First-principles data

r2SCAN + spin-orbit coupling predicts that Cs₂TiS₃ (Cmcm, No. 63) has a valence spin splitting of 0.00 meV, a valence spin splitting coefficient α of 0.00 eV Å, a conduction spin splitting of 0.00 meV and a conduction spin splitting coefficient α of 0.00 eV Å.
r2SCAN + spin-orbit coupling predicts that Cs₂Al₂Si₃O₁₀ (Fdd2, No. 43) has a valence spin splitting of 0.00 meV and a conduction spin splitting of 0.00 meV.
r2SCAN + spin-orbit coupling predicts that SrSi7P10 (P1) has a valence spin splitting of 0.00 meV and a conduction spin splitting of 0.00 meV.
r2SCAN + spin-orbit coupling gives K₆O(AsO₄)Cl (F4̄3m, No. 216) a valence spin splitting of 0.00 meV and a conduction spin splitting of 0.00 meV.
r2SCAN + spin-orbit coupling gives FrH₄I₃ (C2/m, No. 12) a valence spin splitting of 0.00 meV, a valence spin splitting coefficient α of 0.00 eV Å, a conduction spin splitting of 0.00 meV and a conduction spin splitting coefficient α of 0.00 eV Å.
r2SCAN + spin-orbit coupling gives LiN₂HO₆ (C2/c, No. 15) a valence spin splitting of 0.00 meV, a valence spin splitting coefficient α of 0.00 eV Å, a conduction spin splitting of 0.00 meV and a conduction spin splitting coefficient α of 0.00 eV Å.
r2SCAN + spin-orbit coupling predicts that BaSb₂P (C2/m, No. 12) has a valence spin splitting of 0.00 meV, a valence spin splitting coefficient α of 0.00 eV Å, a conduction spin splitting of 0.00 meV and a conduction spin splitting coefficient α of 0.00 eV Å.
r2SCAN + spin-orbit coupling predicts that LaInGeS₄ (P2₁, No. 4) has a valence spin splitting of 0.00 meV and a conduction spin splitting of 0.00 meV.
r2SCAN + spin-orbit coupling gives TlSO₂Br (Pmmn, No. 59) a valence spin splitting of 0.00 meV, a valence spin splitting coefficient α of 0.00 eV Å, a conduction spin splitting of 0.00 meV and a conduction spin splitting coefficient α of 0.00 eV Å.
r2SCAN + spin-orbit coupling gives ordered Rb₀.₅Na₀.₅TlCl₂ (P2/m, No. 10) a valence spin splitting of 0.00 meV, a valence spin splitting coefficient α of 0.00 eV Å, a conduction spin splitting of 0.00 meV and a conduction spin splitting coefficient α of 0.00 eV Å.
r2SCAN + spin-orbit coupling gives SrV₂O₆ (C222, No. 21) a valence spin splitting of 0.00 meV and a conduction spin splitting of 0.00 meV.
r2SCAN + spin-orbit coupling predicts that CsKHgS₂ (Cmme, No. 67) has a valence spin splitting of 0.00 meV, a valence spin splitting coefficient α of 0.00 eV Å, a conduction spin splitting of 0.00 meV and a conduction spin splitting coefficient α of 0.00 eV Å.
r2SCAN + spin-orbit coupling gives NaPb₂LaS₄ (I4/mmm, No. 139) a valence spin splitting of 0.00 meV, a valence spin splitting coefficient α of 0.00 eV Å, a conduction spin splitting of 0.00 meV and a conduction spin splitting coefficient α of 0.00 eV Å.
r2SCAN + spin-orbit coupling predicts that C₄H₁₀ClNO (P1̄, No. 2) has a valence spin splitting of 0.00 meV, a valence spin splitting coefficient α of 0.00 eV Å, a conduction spin splitting of 0.00 meV and a conduction spin splitting coefficient α of 0.00 eV Å.
r2SCAN + spin-orbit coupling predicts that C₂H₉N₉O (P1̄, No. 2) has a valence spin splitting of 0.00 meV, a valence spin splitting coefficient α of 0.00 eV Å, a conduction spin splitting of 0.00 meV and a conduction spin splitting coefficient α of 0.00 eV Å.
r2SCAN + spin-orbit coupling gives C₁₀H₁₂Se₄ (P2₁/c, No. 14) a valence spin splitting of 0.00 meV, a valence spin splitting coefficient α of 0.00 eV Å, a conduction spin splitting of 0.00 meV and a conduction spin splitting coefficient α of 0.00 eV Å.
r2SCAN + spin-orbit coupling predicts that C₁₄H₁₁NO₄ (C2/c, No. 15) has a valence spin splitting of 0.00 meV, a valence spin splitting coefficient α of 0.00 eV Å, a conduction spin splitting of 0.00 meV and a conduction spin splitting coefficient α of 0.00 eV Å.
r2SCAN + spin-orbit coupling gives Mg4SnGe (P4/mmm) a valence spin splitting of 0.00 meV, a valence spin splitting coefficient α of 0.00 eV Å, a conduction spin splitting of 0.00 meV and a conduction spin splitting coefficient α of 0.00 eV Å.
r2SCAN + spin-orbit coupling gives La₃Y₁₃O₂₄ (C2, No. 5) a valence spin splitting of 10 meV and a conduction spin splitting of 0.00 meV.
r2SCAN + spin-orbit coupling predicts that AcI₂Cl (Cmcm, No. 63) has a valence spin splitting of 0.00 meV, a valence spin splitting coefficient α of 0.00 eV Å, a conduction spin splitting of 0.00 meV and a conduction spin splitting coefficient α of 0.00 eV Å.
r2SCAN + spin-orbit coupling gives MgB₁₂ (Fm3̄m, No. 225) a valence spin splitting of 0.00 meV, a valence spin splitting coefficient α of 0.00 eV Å, a conduction spin splitting of 0.00 meV and a conduction spin splitting coefficient α of 0.00 eV Å.
r2SCAN + spin-orbit coupling gives Rb₄Br₃F (P2/c, No. 13) a valence spin splitting of 0.00 meV, a valence spin splitting coefficient α of 0.00 eV Å, a conduction spin splitting of 0.00 meV and a conduction spin splitting coefficient α of 0.00 eV Å.
r2SCAN + spin-orbit coupling predicts that AlSeI (Pca2₁, No. 29) has a valence spin splitting of 210 meV, a valence spin splitting coefficient α of 0.61 eV Å and a conduction spin splitting of 0.00 meV.
r2SCAN + spin-orbit coupling predicts that Rb₃(CO₃)F (R3̄c, No. 167) has a valence spin splitting of 0.00 meV, a valence spin splitting coefficient α of 0.00 eV Å, a conduction spin splitting of 0.00 meV and a conduction spin splitting coefficient α of 0.00 eV Å.
r2SCAN + spin-orbit coupling gives Ba₃SrTa₂O₉ (P6₃/mmc, No. 194) a valence spin splitting of 0.00 meV, a valence spin splitting coefficient α of 0.00 eV Å, a conduction spin splitting of 0.00 meV and a conduction spin splitting coefficient α of 0.00 eV Å.
r2SCAN + spin-orbit coupling predicts that Li₅AlS₄ (Pmmn, No. 59) has a valence spin splitting of 0.00 meV, a valence spin splitting coefficient α of 0.00 eV Å, a conduction spin splitting of 0.00 meV and a conduction spin splitting coefficient α of 0.00 eV Å.
r2SCAN + spin-orbit coupling gives Ca₂AsH (P4/nmm, No. 129) a valence spin splitting of 0.00 meV, a valence spin splitting coefficient α of 0.00 eV Å, a conduction spin splitting of 0.00 meV and a conduction spin splitting coefficient α of 0.00 eV Å.
r2SCAN + spin-orbit coupling gives Ba₄Bi₂O (P2₁/m, No. 11) a valence spin splitting of 0.00 meV, a valence spin splitting coefficient α of 0.00 eV Å, a conduction spin splitting of 0.00 meV and a conduction spin splitting coefficient α of 0.00 eV Å.
r2SCAN + spin-orbit coupling predicts that Na₂BaPtH₈ (P3̄m1, No. 164) has a valence spin splitting of 0.00 meV, a valence spin splitting coefficient α of 0.00 eV Å, a conduction spin splitting of 0.00 meV and a conduction spin splitting coefficient α of 0.00 eV Å.
r2SCAN + spin-orbit coupling predicts that C₆H₁₆Cl₂GeP₂ (C2/c, No. 15) has a valence spin splitting of 0.00 meV, a valence spin splitting coefficient α of 0.00 eV Å, a conduction spin splitting of 0.00 meV and a conduction spin splitting coefficient α of 0.00 eV Å.
r2SCAN + spin-orbit coupling predicts that Tl3Mg2CdF9 (P-3m1) has a valence spin splitting of 0.00 meV, a valence spin splitting coefficient α of 0.00 eV Å, a conduction spin splitting of 0.00 meV and a conduction spin splitting coefficient α of 0.00 eV Å.
r2SCAN + spin-orbit coupling gives KSrLaBr6 (P-31c) a valence spin splitting of 0.00 meV, a valence spin splitting coefficient α of 0.00 eV Å, a conduction spin splitting of 0.00 meV and a conduction spin splitting coefficient α of 0.00 eV Å.